Calculated properties

We ran HSE06 on r²SCAN+rVV10 geometries on Hf₀.₅Zr₀.₅O₂ in the tetragonal P42/nmc structure with Ca replacing 3.12% of the cations, charge-balanced by vacancies on 1.56% of the O sites (ε_xx = ε_yy = 0% referred to the polar phase's (111) plane, this phase's own lowest-energy orientation, one SQS realization, Zr₁₆Hf₁₅CaO₆₃) (remark: not checked against measurements) and found that its calculated band gap (counting any defect levels) is 5.63 eV.
When antipolar o-HfO₂ (Pbca) with 3.12% Ca cation substitution compensated by 1.56% vacancies on the O sublattice (ε_xx = ε_yy = -3% referred to the polar phase's (001) plane, this phase's own lowest-energy orientation, one SQS realization, Hf₃₁CaO₆₃) is calculated with HSE06 on r²SCAN+rVV10 geometries (remark: not checked against measurements), the calculated band gap (counting any defect levels) is 5.46 eV.
We ran HSE06 on r²SCAN+rVV10 geometries on Al/F co-substituted polar orthorhombic HfO₂, Al at 6.25% of the cation sublattice and F at 3.12% of the anion sublattice (zero external stress, single Hf₃₀Al₂O₆₂F₂ SQS cell, concerted ferroelectric switching by O migration across the cation layers via Pbcm) and found that its calculated band gap (at the transition state) is 5.85 eV.
When antipolar o-Hf₀.₅Zr₀.₅O₂ (Pbca) with 3.12% Pb cation substitution compensated by 1.56% vacancies on the O sublattice (zero stress, one Zr₁₆Hf₁₅PbO₆₃ special quasirandom structure (SQS)) is calculated with r²SCAN+rVV10 (remark: not checked against measurements), the calculated band gap (counting any defect levels) is 3.54 eV.
We ran PBEsol on tetragonal P42/nmc ZrO₂ with Ti substituting 6.25% of the cations (ε_xx = ε_yy = +3% referred to the polar phase's (111) plane, this phase's own lowest-energy orientation, one SQS realization, Zr₃₀Ti₂O₆₄) (remark: not checked against measurements; the tetragonal cell is distorted, and is tetragonal only on average) and found that its calculated band gap (counting any defect levels) is 3.42 eV.
When graphitic-like hexagonal AlN (planarity enforced) with all-B cation columns along c making up 16.7% of the cation sites (no external stress, supercell composition Al₄₀B₈N₄₈) is calculated with HSE06 on r²SCAN+rVV10 geometries (remark: this method missed its lab check), the calculated band gap (counting any defect levels) is 3.59 eV.
When monoclinic (P21/c) Hf0.5Zr0.5O2 with Ce on 12.5% of the cation sites (clamped to the polar phase's (001) plane at -2% biaxial strain, in its own lowest orientation, one quasi-random Hf14Zr14Ce4O64 cell) is calculated with r2SCAN (remark: not checked against measurements; the monoclinic phase is strongly distorted), the calculated band gap (counting any defect levels) is 2.55 eV.
When wurtzite GaN with B on 4.17% of the cation sites ((0001) film at -2% biaxial strain, one quasi-random Ga46B2N48 cell, uniform polarization reversal through the layered hexagonal structure) is calculated with HSE06 on r²SCAN+rVV10 geometries, the calculated band gap (at the transition state) is 3.46 eV.
When polar orthorhombic (Pca21) ZrO2 with Sr on 3.12% of the cation sites and Ta on 6.25% of the cation sites (stress-free, one quasi-random Zr29Ta2SrO64 cell) is calculated with r2SCAN (remark: not checked against measurements), the calculated band gap (counting any defect levels) is 4.11 eV.
We ran HSE06 on r²SCAN+rVV10 geometries on polar orthorhombic (Pca21) HfO₂ with 75% Zr on the cation sites, the dopants filling adjacent cation planes in turn, normal to the a axis (zero stress, Zr₂₄Hf₈O₆₄ supercell, lowest-energy unconstrained polarization switching path found for 32 formula units) and found that its calculated band gap (at the transition state) is 5.84 eV.
We ran HSE06 on polar orthorhombic (Pca21) ZrO₂ with In on 12.5% of the cation sites and compensating vacancies on 3.12% of the O sites (zero stress, one Zr₂₈In₄O₆₂ special quasirandom structure (SQS)) (remark: not checked against measurements) and found that its calculated band gap (counting any defect levels) is 5.00 eV.
We ran HSE06 on r²SCAN+rVV10 geometries on the 180-degree domain wall lying in (010) in ferroelectric Pca21 Hf₀.₅Zr₀.₅O₂ (with the tetragonal pattern kept and the polar layers shifted by half a cell, cations ordered in planes that alternate along b) (remark: not checked against measurements) and found that its calculated band gap (of a single domain, on the supercell's k-mesh) is 5.69 eV, its calculated band gap (with the walls, on the supercell's k-mesh) is 5.45 eV, its valence band edge relative to a single domain's is 0.20 eV and its conduction band edge relative to a single domain's is -0.03 eV.